When ZrMn3B2 [P6/mmm] is calculated with r²SCAN, the absolute value of eQV_zz/h at the manganese nucleus is 58.9 MHz, the highest Mn NQR frequency is 17.1 MHz, the main component Vzz of the EFG tensor at B is -0.75 ×10²¹ V/m², the B-site field-gradient asymmetry parameter is 0.00, the absolute value of eQV_zz/h at the boron nucleus is 0.734 MHz and the highest B NQR frequency is 0.367 MHz.
We ran r2SCAN+rVV10 on InCrSe3 [Pnma] and found that its me* (DOS) is 5.3 mₑ, its conduction-band effective DOS at 300 K is 3.1e+20 per cm³, its ΔE to next CB (same spin) is 0.00 eV, its effective mass of holes is 1.6 mₑ, its hole density-of-states effective mass is 3.3 mₑ and its Nv at 300 K is 1.5e+20 per cm³.